manganese disilicide (MnSi₂) (space group I4/mmm, tetragonal), (001) face, 14.6 Å thick by BLYP+SOC => magnetic moment 0.2 μB/atom